non-crystalline InGaZnO<sub>4</sub>, 12 O atoms (those within 4 Å of the defect) at an O vacancy holding one H (charge +1; as H on metal; the missing O was bonded to 2 In and 1 Ga; nearest metals Ga at 1.8 Å, In at 2.2 Å, In at 3.0 Å, Ga at 3.7 Å and Ga at 3.7 Å); r2SCAN (remark: not checked against measurements; a learned potential made the glass; without the cell's charged background, about 0.2 eV higher per unit of positive charge); initial-state contribution to the mean oxygen 1s binding-energy shift from the same atoms in the absence of the defect: 0.11 eV
amorphous In-Ga-Zn oxide (In:Ga:Zn = 2:1:1), 14 O atoms (those within 4 Å of the defect) at an O vacancy (charge +2; the missing O was bonded to 2 In and 2 Zn; nearest metals Zn at 2.2 Å, Zn at 2.4 Å, In at 2.5 Å, In at 2.7 Å and Ga at 2.9 Å); r2SCAN (remark: not checked against measurements; a learned potential made the glass; includes a lasting rearrangement of the glass; without the cell's charged background, about 0.2 eV higher per unit of positive charge); initial-state contribution to the mean oxygen 1s binding-energy shift from the same atoms in the absence of the defect: 0.23 eV
amorphous InGaZnO_x (In/Ga/Zn molar ratio 3/1/1), 17 non-hydroxyl O atoms (those within 4 Å of the defect) at an O vacancy holding two H (charge +2; as one H on metal and a hydroxyl; the missing O was bonded to 3 In and 1 Ga; nearest metals Ga at 1.7 Å, In at 2.3 Å, In at 2.6 Å, In at 2.9 Å and In at 3.3 Å); r2SCAN (remark: not checked against measurements; a learned potential made the glass; without the cell's charged background, about 0.2 eV higher per unit of positive charge); initial-state contribution to the mean oxygen 1s binding-energy shift from the same atoms in the absence of the defect: 0.10 eV